Simulation summary

formula & symmetry & system & theory & remark & result \\
\hline
near-interface As dangling bond with two As-Ga back bonds in Al$_{2}$O$_{3}$/As-terminated GaAs(001) & - & 0.7 Å into the GaAs from interface 1, the upper As-terminated (001) face of GaAs against Al2O3, total charge -1, reaction: As-H + H in a bond of the channel → bare As + H2 & DFT-r2SCAN & one path at one site in one model; the bonds that change differ from those named; the H2 is bound to the site; an end point may not be fully relaxed; not checked against measurements & energy of the initial state relative to the neutral dangling bond alone, H2 in the gas and an electron at the conduction edge of GaAs -1.41 eV \\
cubic diamond (C) & - & substitutional O, net spin 0 μB at charge +2 and 1 μB at charge +1 & DD-r2SCAN & the carrier changes its orbital on the way; such barriers missed their lab check, and real ones can be far lower & ΔE$_{b}$ for hole capture, q = +1 (classical, from potential energy curves along the configuration coordinate) 0.00 eV \\
bixbyite In2O3 & Ia-3 & N on O's site next to Ti on In's site, charge +2, on the In site with 6 O at 2.13 to 2.23 Å, atom: N with 1 O at 1.51 Å, 1 Ti at 1.93 Å and 2 In at 2.36 Å, part of the defect & PBEsol ΔSCF on r2SCAN geometries & such values missed their lab check & N 1s XPS chemical shift vs. N on the O site (q = -1) 3.36 eV \\
La,V co-doped antipolar orthorhombic Pbca ZrO$_{2}$ with 9.38% La and 9.38% V on the cation sites & - & stress-free, one quasi-random Zr26La3V3O64 cell & r2SCAN+rVV10 & - & unit-cell volume per cation site 34.29 Å³ \\
α-Al2O3 & R-3c & La on Al's site next to interstitial Cu, charge +3, spin 1, about C1 symmetry, nucleus: Al with 6 O at 1.80 to 1.98 Å and 1 Cu at 2.27 Å, 2.27 Å from the atom with the most spin & DD-PBE0 on HSE06 geometries & the isotropic part lacks core polarization & ²⁷Al isotropic hyperfine coupling constant -6.45 MHz; b(²⁷Al) = (A$_{∥}$ − A$_{iso}$)/2 0.63 MHz \\
HfSiO4 & I41/amd & Ti on Hf's site next to a vacancy of O, charge -1, spin 1/2, about Cs symmetry, nucleus: O with 1 Si at 1.61 Å, 1 Ti at 2.11 Å and 1 Hf at 2.20 Å, 2.11 Å from the atom with the most spin & DD-PBE0 on HSE06 geometries & - & ¹⁷O A$_{iso}$ 4.92 MHz; ¹⁷O anisotropic HFCC A$_{aniso}$ (A∥ = A$_{iso}$ + 2A_aniso) -1.72 MHz; nuclear quadrupole coupling constant of ¹⁷O 3.09 MHz; net spin within the atom's Voronoi cell 0.016 electrons \\
TiN & Fm-3m & cleavage through a sheet of interstitial B in the (100) plane, 2.79 B per nm² or 1 per 4 primitive cells of the plane, neutral cell, cut between atomic planes 2.12 Å apart, with Ti and N outermost on both sides, with B on the relaxed surface after cleaving & DFT-r2SCAN & - & E$_{vac}$ − E$_{F}$ (of the face with B) 4.9 eV \\
Si dangling bond (backed by two O and one Si) with added CH3 near the interface of SiO2 on Si0.75Ge0.25(110) strained to Si & - & 1.4 Å into the amorphous SiO2 from interface 1 & DFT-r2SCAN & one site in one model; the site was built around H, so may be tight; a lower structure may be missing; not checked against measurements & E$_{b}$ (positive if bound) relative to an isolated CH$_{3}$ radical at fixed charge 0 3.19 eV; binding energy (positive if bound) relative to a free CH$_{3}$ radical, Fermi level at the VBM of Si$_{0.75}$Ge$_{0.25}$ 3.14 eV; binding energy of CH$_{3}$ relative to the free radical (positive = bound), Fermi energy at the Si$_{0.75}$Ge$_{0.25}$ gap centre 3.19 eV; E$_{b}$ (positive = bound) vs. free CH$_{3}$ radical, E$_{F}$ = E$_{CBM}$ of Si$_{0.75}$Ge$_{0.25}$ 3.19 eV \\
cleavage of the Ge–O bond by H$_{3}$PO$_{4}$ in water for the Ge(OH)F$_{2}$-OSiH$_{3}$ cluster model of oxidized SiGe & - & 3 further explicit waters, etchant at 1 mol/L, associative path & LC-ωPBE-D3(BJ)/SMD//B3LYP-D4 & this method missed its lab check; the change with temperature is unreliable & common logarithm of the transition-state theory (TST) rate per bond per second in 1 molar etchant at 80 °C 7.2; common logarithm of the transition-state theory (TST) rate per bond per second in 1 molar etchant at 160 °C 6.9 \\
surface reaction Mo(PF$_{3}$)$_{3}$* → Mo(PF$_{3}$)$_{2}$* + PF$_{3}$* on tetragonal MoSi$_{2}$(110) (Mo/Si termination) & - & - & RPBE//rev-vdW-DF2 & this method puts whole depositions too far uphill; a ligand is bound by another atom than usual & ΔE$_{rxn}$ (species adsorbed separately) -0.04 eV \\
cubic GaP & - & Ti dopant on a Ga site, charge 0, spin 1/2, about D2 symmetry, nucleus: P with 4 Ga at 2.35 to 2.36 Å, 5.97 Å from the atom with the most spin, mean of 4 alike & DFT-HSE06 & the isotropic part lacks core polarization & isotropic ³¹P hyperfine coupling constant 2.71 MHz; b(³¹P) (A∥ = a + 2b) 0.43 MHz \\
zinc-blende GaAs & - & Hg dopant on a Ga site, in its lowest form at each charge & DFT-HSE06 & - & relaxation volume (charge state -1, electron reservoir at the VBM) 9.6 Å³; ΔV$_{rel}$ (q = -1, E$_{F}$ = E$_{C}$) -9.2 Å³; strain derivative of the defect formation energy, dE_f/dε, for biaxial tension in the (001) plane, q = -1, E$_{F}$ at the VBM -49 meV/%; dE^f/dε under [110] uniaxial tension, charge state -1, E$_{F}$ = E$_{V}$ -24 meV/% \\
gas-phase ligand exchange Ti(N(CH3)2)2Cl2 + SiH3N(CH3)2 → Ti(N(CH3)2)3Cl + SiH3Cl & - & - & r2SCAN-D4//ωB97X-D3(BJ) & not checked against measurements & singlet TS enthalpy relative to isolated reactants (T = 298 K) 55.8 kJ/mol \\
gas-phase dissociative ionization e⁻ + Ti(MeCp)H3 → Ti(MeCp)H2⁺ (rearranged) + H + 2 e⁻ & - & - & CCSD(T)//ωB97X-D3(BJ) & not checked against measurements; some of this molecule's thresholds have a large triples correction & thermochemical threshold E$_{th}$(0 K) 8.98 eV \\
bilayer of SnSSe (S-Sn-Se from the bottom) on SnS$_{2}$ in AbC CaB stacking & - & sites lettered from the bottom, anions in capitals, strained to a common lattice & rev-vdW-DF2 & not checked against measurements & potential step ΔV (upper minus lower vacuum) 321.9 mV \\
a-InGaO (In:Ga = 1:2) & - & O atom (bonded to 2 Ga; 2.26 Å from the defect) at interstitial H (charge -1; as a hydroxyl; nearest metals Ga at 2.4 Å, Ga at 2.5 Å, Ga at 2.8 Å, In at 2.9 Å and In at 3.2 Å) & DFT-r2SCAN & not checked against measurements; a learned potential made the glass; metals trap two of the electrons, and in HSE06 such forms are almost never as stable as charge +1; includes a lasting rearrangement of the glass; without the cell's charged background, about 0.2 eV higher per unit of positive charge; with the core hole its sign may differ & initial-state contribution to the O 1s binding energy shift from the average over O atoms in the defect-free film -0.85 eV; defect-induced initial-state shift in the O 1s binding energy of the same atom 0.12 eV \\
ZrO$_{2}$:(Gd,F) in the polar Pca2₁ phase, 12.5% cation-site Gd and 6.25% anion-site F & - & stress-free, one quasi-random Zr28Gd4O60F4 cell, uniform polarization reversal with oxygen crossing the cation planes, through Pbcm & r2SCAN+rVV10 & - & average anion displacement relative to the cations 0.732 Å; average effective charge carried by an anion during switching -1.88 e \\
O_i near the a-HfO$_{2}$/a-Al$_{2}$O$_{3}$ interface & - & 1.8 Å into the amorphous HfO2 from interface 1, bonded to 2 Al + 1 O at charge +2, bonded to 4 Al at charge -2 & HISS & one site in one model; the defect moves or rebonds away from this site; not converged with the cell's size; its depth differs with its charge; the same calculation in HSE06 missed its lab check & Fermi level above the amorphous HfO$_{2}$ VBM at which charge states 0 and -2 have equal formation energy 2.35 eV \\
the reaction Ni(tmeda)Cl2* → Ni(tmeda)Cl* + Cl* on Al-terminated Ni2Al3(10-11) & - & tmeda: tetramethylethylenediamine & optB88-vdW//rev-vdW-DF2 & this method puts whole depositions too far uphill & ΔE$_{rxn}$ (species adsorbed separately) -0.60 eV \\
amorphous 3:1:1 indium-gallium-zinc oxide & - & In atom (bonded to 6 O; 3.67 Å from the defect) (the higher in coupling of 2 such) at an O vacancy with one H 2.7 Å away (charge -1; as H on metal; the missing O was bonded to 2 In and 1 Ga; the metals nearest to the vacant site are In at 1.5 Å, Ga at 1.7 Å, In at 2.9 Å, Zn at 3.2 Å and In at 3.3 Å) & HSE06 on r2SCAN geometries & such values missed their lab check, which had only other elements; a learned potential made the glass; metals trap two of the electrons, and in HSE06 such forms are almost never as stable as charge +1; includes a lasting rearrangement of the glass & ¹¹⁵In nuclear quadrupole coupling constant (C_Q) 254 MHz \\
α-cristobalite SiO$_{2}$(101) slab with single (Q3) silanols at a coverage of 4.9 nm⁻² & - & C atom (in C7H17HfN2O2; bonded to 2 H, N and C; one of 2 alike) of the adsorbed product of the step O-Hf(NEtMe)3* + HCOOH → O-Hf(NEtMe)2(O2CH)* + HNEtMe (earlier: Hf(NEtMe)4 binds at O-H and loses NEtMe as HNEtMe), coverage 0.61 per nm² & r2SCAN+rVV10 & the product may have lower forms & smallest bonded C–H distance 1.09 Å; maximum C–H bond length 1.10 Å; d(C–N) 1.47 Å; bonded C–C distance 1.52 Å; height relative to the topmost heavy atom of the surface before adsorption 1.8 Å \\
ZrHfO$_{4}$ & No. 7 & Ti–C complex (Ti$_{\mathrm{Hf}}$–C$_{\mathrm{O}}$), polar orthorhombic phase, Hf and Zr in alternate (001) planes, charge -1, spin 1/2, on the O site with 2 Hf and 1 Zr at a mean 2.11 Å, about C1 symmetry, nucleus: C with 1 Ti at 1.90 Å, 1 Hf at 2.25 Å and 1 Zr at 2.27 Å, part of the defect and with the most spin & r2SCAN on HSE06 geometries & this charge is never the stable one; in a test radical the isotropic part was over 25% off the all-electron value & isotropic ¹³C hyperfine coupling constant 86.0 MHz; dipolar ¹³C hyperfine coupling constant T (A∥ = a$_{iso}$ + 2T) 54.0 MHz \\
a-GaZnO (Ga:Zn = 1:1) & - & O atom (bonded to 3 Ga and 1 Zn at 1.90 to 2.33 Å), defect-free, quenched sample 8 & DFT-r2SCAN & such values missed their lab check; a learned potential made the glass & ¹⁷O quadrupole coupling C_Q (eQV_zz/h) -2.93 MHz; asymmetry parameter of the nuclear quadrupole interaction 0.65 \\
amorphous In-Ga-Zn oxide (In:Ga:Zn = 1:4:1) & - & Ga atom (neighbours O at 1.79, 1.83 and 1.83 Å; H at 1.76 Å; nearest metal Ga at 3.16 Å; 1.76 Å from the defect) at an O vacancy holding one H (charge +1; as H on metal; the missing O was bonded to 3 Ga; nearest metals Ga at 1.8 Å, Ga at 2.0 Å, Ga at 2.5 Å, Ga at 3.4 Å and In at 3.6 Å) & LAK on r2SCAN geometries & such values missed their lab check; a learned potential made the glass & gallium-71 quadrupolar coupling C_Q 22.7 MHz; asymmetry parameter of the nuclear quadrupole interaction 0.40 \\
gas-phase abstraction Cu(P(CH3)3)(acac) + OH → Cu(CH3C(O)CHC(CH2)O)(P(CH3)3) + H2O & - & acac: acetylacetonate & ωB97X-D3(BJ) & - & molar reaction entropy Δ$_{r}$S at T = 298 K and p = 1 bar 7.4 J/(mol K); ΔZPE of reaction -1.7 kJ/mol \\
O vacancy with 2 of its neighboring O swapped for 2 N, near the a-ZrO$_{2}$/a-Al$_{2}$O$_{3}$ interface & - & 0.1 Å into the amorphous Al2O3 from interface 1 & TASK & one site in one model; a metastable level in HSE06; involves a charge at which two N have bonded as N2 or its anion; a nearby site is lower; a lower state of another sort isn't counted; the defect moves or rebonds away from this site; includes a wider rearrangement of the stack; the same calculation in HSE06 missed its lab check & Fermi level above the amorphous ZrO$_{2}$ VBM at which charge states +2 and +1 have equal formation energy 3.18 eV \\
rutile GeO$_{2}$ & No. 136 & Ni dopant on a Ge site, net spin 0 μB at charge 0 and 1 μB at charge -1 & DFT-r2SCAN & from an extrapolated curve; such barriers missed their lab check, and real ones can be far lower & classical thermal barrier for electron capture from the 1D configuration-coordinate model, starting charge state 0 0.15 eV \\
1L-In$_{2}$Te$_{3}$ (α-In$_{2}$Se$_{3}$ type) & - & in a form that is polar, but stacked as AbBaC, on the polar form's lattice & DFT-PBEsol & not checked against measurements; the gap closes away from the polar form, so it's sensitive to the k-mesh & ΔE relative to the polar phase 14.49 meV per 5-atom cell \\
bare W(110) & - & surface W atom (bonded to 10 W, and to Ti of the adsorbate; level with the adsorbate-free surface's top heavy atom; one of 2 alike) beside the adsorbed product of the step Ti(NMe2)3* → Ti(NMe2)2* + NMe2* (earlier: Ti(NMe2)4 dissociates at its bond to NMe2), coverage 0.88 per nm² & r2SCAN+rVV10 & the product may have lower forms & shortest W–W bond length 2.68 Å; max. W-W bond distance 3.19 Å; bond length between surface W and adsorbate Ti 2.63 Å \\
a single Ni adatom at an A step (with a square microfacet) of Cu(111) & - & - & r2SCAN+rVV10 & - & closest Cu contact distance at the base of the step 2.35 Å; Bader charge at the step's foot 0.03 e; Hirshfeld local magnetic moment magnitude at the bottom of the step 0.82 Bohr magnetons \\
dissociation of adsorbed SiCl$_{3}$N(C(CH$_{3}$)(NCH(CH$_{3}$)$_{2}$))(CH(CH$_{3}$)$_{2}$) into adsorbed iPr-amd and adsorbed SiCl$_{3}$ on the Ni/Si-terminated NiSi(010) surface (axes b < a < c) & - & iPr-amd: N,N'-diisopropylacetamidinate & harmonic transition-state theory on rev-vdW-DF2 & this method missed its lab check on barriers; a lower, chelated state may have been missed; the path may rise further; only an estimate, as no saddle converged & log10 k$_{fwd}$ (s⁻¹) at 200 °C 1.7; log10 k$_{fwd}$ (s⁻¹) at 300 °C 3.5; log10 k$_{fwd}$ (s⁻¹) at 400 °C 4.8 \\
a-InGaO (In:Ga = 3:1) & - & In atom (bonded to 6 O; 2.63 Å from the defect) at interstitial H (charge +1; as a hydroxyl; nearest metals Ga at 2.4 Å, In at 2.6 Å, In at 2.7 Å, In at 3.4 Å and In at 3.6 Å) & DFT-r2SCAN & such values missed their lab check, which had only other elements; a learned potential made the glass; the sign means little, as η is near 1 & ¹¹⁵In nuclear quadrupole coupling constant (C_Q) 231 MHz; asymmetry parameter of the nuclear quadrupole interaction 0.90 \\